- MgNi5Te6 [P-31m]: DFT (r2SCAN) (remark: doubtful: the cell and its end members may not have kept one structure) energy of mixing from MgTe and NiTe in the P63/mmc structure 110.8 meV/atom